Al6AuY2Si4 in R-3m, no. 166 by r2SCAN meta-GGA => volume 20 Å³ per atom
HfCu2Li2S4 in C2/m, no. 12 by r2SCAN meta-GGA => mean Bader charge (Li) 0.91 e, mean Bader charge (Cu) 0.46 e, mean Bader charge (Hf) 2.20 e, mean Bader charge (S) -1.23 e
Ti3Ni4Ga2 in P-3m1 by r2SCAN meta-GGA => nearest neighbours (Ni–Ga) 2.44 Å, nearest neighbours (Ti–Ni) 2.47 Å
Mg4Pd2Sn5 in P2/m by r2SCAN meta-GGA => reflectance (450 nm) 75 %, reflectance (550 nm) 79 %, reflectance (633 nm) 79 %, reflectance (650 nm) 79 %